Simulation summary

Task: estimate the DFT (r2SCAN) result for InGa3B4As6Sb2 in P1, no. 1.
Answer: reflectance (589 nm) 37.11 %, index of refraction n for 589 nm light 4.081, extinction coefficient k at 589 nm 0.374, index of refraction n for 193 nm light 1.379 and extinction coefficient k at 193 nm 2.844